Mo [Im-3m] by PBE => DOS within ~0.2 eV of E$_F$ 0.634 states/eV per atom, mean Fermi velocity ⟨v$_F$⟩ 7.815 10⁵ m/s, shear modulus (VRH average) 120.3 GPa, Young's modulus (Voigt–Reuss–Hill average) 312.9 GPa, second-order elastic constant C$_{11}$ 465.4 GPa, second-order elastic constant C$_{12}$ 159.4 GPa; vs experiment: shear modulus = 119.64 GPa (polycrystal, 298 K), Young's modulus = 324 GPa (bcc), C11 = 441 GPa (bcc, single crystal, 300 K, adiabatic), C12 = 176 GPa (bcc, single crystal, 298 K)
GaAlAsSb [R3m, #160] by PET-OMat-S (machine-learned potential) => lowest zone-center optical phonon frequency (negative if imaginary) 51.19 1/cm
YAl$_2$Si$_2$ [P$\bar{3}$m1, #164], +1.2% uniaxial deformation along [1$\bar{1}$00] by PW91 => DOS within ~0.2 eV of E$_F$ 0.327 states/eV per atom
ScAlN$_2$ [R3m, #160] by PET-OMAD-S (machine-learned potential) => shear modulus (VRH average) 63.71 GPa, Young's modulus (Voigt–Reuss–Hill average) 169.1 GPa, second-order elastic constant C$_{11}$ 271.5 GPa, second-order elastic constant C$_{12}$ 107.7 GPa, second-order elastic constant C$_{13}$ 97.01 GPa, second-order elastic constant C$_{33}$ 324.3 GPa